Simulation summary

formula & symmetry & case & theory & remark & result \\
\hline
TiO2/GeO2 superlattice (rutile phase, (101) stacking) & - & 1 and 3 cation planes in turn, stress-free, space group P21/c, the ideal rutile cell's axes, single domain at 0 K and fixed strain & DFT-LDA & the same calculation in r2SCAN+rVV10 missed its lab check; undoped rutile TiO2 comes out much too soft & smallest principal component of the static permittivity tensor 16.8; median eigenvalue of the static permittivity tensor εs 108; maximum principal static relative permittivity 109 \\
Ga vacancy point defect near the junction of GaN(0001) and Al0.5Ga0.5N lattice-coherent with it in the plane & - & 3.5 Å into the Al0.5Ga0.5N from interface 2, the N face, (000-1), of GaN against Al0.5Ga0.5N, at a site bonded to 4 N & HSE06 hybrid DFT & one site in one model & net spin magnetic moment in charge state 0 3 Bohr magnetons; d(N–N), shortest across the vacancy in the 0 charge state 3.46 Å; highest Hirshfeld atomic spin density, on N, q = 0 0.64 Bohr magnetons \\
ZrO2(-111) (monoclinic, hydroxylated, bridging OH at 4.5 nm⁻²) & - & surface Zr atom (bonded to 7 O and H; 1.7 Å below the adsorbate-free surface's top heavy atom) beside intact adsorbed trisilylamine, coverage 0.75 per nm² & r2SCAN ΔSCF on r2SCAN+rVV10 geometries & its lab check passed, but had no case like this; less sure for a transition metal in a compound & Zr 3d5/2 relative binding energy (substrate line set to zero) 0.11 eV; Zr 3d5/2 initial-state shift vs. the substrate line 0.13 eV; final-state relaxation term in BE(Zr 3d5/2) − BE(substrate Zr 3d5/2) -0.02 eV \\
ordered AlSb0.5As0.5 & P-4m2 & phosphorus interstitial, an ordered alloy, with the pure elements as reservoirs & rev-vdW-DF2 with HSE06 band edges & a lower state may be missing; not checked against measurements & ΔHf (EF = E_VBM + Eg/2) 2.13 eV; ground-state defect charge for EF − EV = Eg/2 0.00 e \\